Computed values

HSE12s gives LaAgMgIn4 in P4/mmm (remark: without LO-TO splitting) an ω_max(Γ) of 195 cm-1.
DFT-PBEsol predicts that Mg4ZnCu3 in P4/mmm, tetragonal (remark: without LO-TO splitting) has an ω_max(Γ) of 293 cm-1.
DFT-PBEsol gives MgZrRuRh in F-43m, cubic (remark: without LO-TO splitting) an ω_max(Γ) of 307 cm-1.
DFT (r2SCAN) gives Sc3InO in Pm-3m, cubic (remark: without LO-TO splitting) an ω_max(Γ) of 455 cm-1.
DFT (r2SCAN) predicts that Ga6AlP5As2 in R3m, rhombohedral (remark: without LO-TO splitting) has an ω_max(Γ) of 451 cm-1.
MACE-MPA-0 (machine-learned potential) predicts that Na3CdH5 in I4/mcm, tetragonal (remark: without LO-TO splitting) has an ω_max(Γ) of 1531 cm-1.
DFT-PBEsol gives TaMoRhPt in Pmmm (remark: without LO-TO splitting) an ω_max(Γ) of 220 cm-1.
DFT-PBEsol gives Zr3Co4Ge4 in Immm, orthorhombic (remark: without LO-TO splitting) an ω_max(Γ) of 306 cm-1.
rVV10 gives Zr3S2Se4 in P-3m1, trigonal (remark: without LO-TO splitting) an ω_max(Γ) of 306 cm-1.
EAM (force field) gives Pt3Al in Fm-3m (on the lattice of Cu3Al) (remark: without LO-TO splitting) an ω_max(Γ) of 293 cm-1.
rVV10 predicts that Sb2Se2Te in R3m, rhombohedral (+1.2% uniaxial strain along [1-100]) (remark: without LO-TO splitting) has an ω_max(Γ) of 176 cm-1.
MACE-MPA-0 (machine-learned potential) predicts that ZrPd3B in Pm-3m, cubic (remark: without LO-TO splitting) has an ω_max(Γ) of 473 cm-1.
DFT-PBEsol gives PbCdSTe in Cm, monoclinic (on the lattice of PbGeSTe) (remark: without LO-TO splitting) an ω_max(Γ) of 220 cm-1.
DFT-PBEsol gives BaIn2Ga2 in I4/mmm, tetragonal (+3.6% biaxial strain in the (110) plane, other dimensions held) (remark: without LO-TO splitting) an ω_max(Γ) of 182 cm-1.
DFT (r2SCAN) predicts that strontium indate in Pnma, orthorhombic (-3% biaxial strain in the (010) plane, other dimensions held) (remark: without LO-TO splitting) has an ω_max(Γ) of 654 cm-1.
PET-MAD-S 1.6+D3(BJ) (machine-learned potential) predicts that PoTeSe4 in P2/m, monoclinic (remark: without LO-TO splitting) has an ω_max(Γ) of 223 cm-1.
PET-MAD-S 1.6 (machine-learned potential) predicts that MoNb2CN2 in I4/mmm, tetragonal (remark: without LO-TO splitting) has an ω_max(Γ) of 704 cm-1.
DFT-PBEsol predicts that Ta4NiCo in I422, tetragonal (+1% uniaxial strain along [001]) (remark: without LO-TO splitting) has an ω_max(Γ) of 328 cm-1.
PET-OMAD-S (machine-learned potential) gives CdSiN2 in I-42d, tetragonal (remark: without LO-TO splitting) an ω_max(Γ) of 881 cm-1.
hybrid DFT (HSE06) gives MnSb2 in Pnnm (remark: doubtful: it relaxed to a cell whose proportions differ from the given one's by over 8%; without LO-TO splitting) an ω_max(Γ) of 191 cm-1.
EAM (force field) predicts that AuAl in P-6m2 (remark: without LO-TO splitting) has an ω_max(Γ) of 227 cm-1.
DFT-PBEsol gives Hf2MnFeRu4 in I4/mmm, tetragonal (remark: without LO-TO splitting) an ω_max(Γ) of 244 cm-1.
PET-OMat-S (machine-learned potential) predicts that NbWSiC3 in P3m1, trigonal (-1.6% biaxial strain in the (10-10) plane) (remark: without LO-TO splitting) has an ω_max(Γ) of 740 cm-1.
PET-OMat-S (machine-learned potential) gives Ta2TiNb3 in R-3m (remark: without LO-TO splitting) an ω_max(Γ) of 380 cm-1.